First-principles data

hybrid DFT (HSE06) run on C11H23FeN2SSi2 (#2) finished: calculated band gap = 3.22 eV